{"compound": "monoclinic La3AuO6", "space_group": "P2/m", "method": "r²SCAN", "photon energy at which the absorption coefficient reaches 10 μm⁻¹ [eV]": 3.489, "reflectance at 589 nm [%]": 16.56, "index of refraction at 589 nm": 2.372, "Im(ñ) at 589 nm": 0.001, "index of refraction at 193 nm": 2.292, "Im(ñ) at 193 nm": 0.998}
{"compound": "trigonal In2GaN3", "space_group": "P31m", "method": "r²SCAN", "photon energy at which the absorption coefficient reaches 10 μm⁻¹ [eV]": 2.301, "reflectance at 589 nm [%]": 20.53, "index of refraction at 589 nm": 2.600, "Im(ñ) at 589 nm": 0.354, "index of refraction at 193 nm": 2.129}
{"compound": "Ir2As2TeSe", "space_group": "P21", "method": "AM05", "photon energy at which the absorption coefficient reaches 10 μm⁻¹ [eV]": 1.807, "reflectance at 589 nm [%]": 50.85, "index of refraction at 589 nm": 5.704, "Im(ñ) at 589 nm": 1.217, "index of refraction at 193 nm": 1.627, "Im(ñ) at 193 nm": 2.656}
{"compound": "rhombohedral Sr2BiNbO6", "space_group": "R3", "method": "PBEsol", "photon energy at which the absorption coefficient reaches 10 μm⁻¹ [eV]": 3.082, "reflectance at 589 nm [%]": 19.39, "index of refraction at 589 nm": 2.573, "Im(ñ) at 589 nm": 0.000, "index of refraction at 193 nm": 1.898, "Im(ñ) at 193 nm": 1.375}